Simulation summary

Ni(001) on a N-ended MoN(11−20) substrate
functional: r²SCAN+rVV10
interface separation energy: 2.64 J/m^2
work of adhesion W_ad (at most 2γ_metal): 2.64 J/m^2
Young contact angle θ_Y: 95 degrees
equilibrium interfacial distance d_0: 0.87 angstrom

orthorhombic YF3(010) deposited on cubic RuAl(100)
functional: r²SCAN+rVV10
remark: an idealized interface; this method failed its lab check
high-frequency (clamped-ion) inverse interface capacitance: 0.7 m²/F
EOT increase with ions held fixed: 0.2 angstrom